Compound  Symmetry  System  Method  E_vac − E_F [eV]
monoclinic Ga₂V₂Nb(001) surface  C2/m  4.8 Å thick film  HSE03  3.0